Calculated properties

gaseous dmae⁻, singlet, anion of: 2-dimethylaminoethoxyl radical | ωB97X-D3(BJ) | shortest C–H bond length: 1.104 angstrom | longest C–H bond length: 1.140 angstrom | shortest C–N bond length: 1.444 angstrom | longest C–N bond length: 1.466 angstrom | d(C–C): 1.554 angstrom | R_C–O: 1.346 angstrom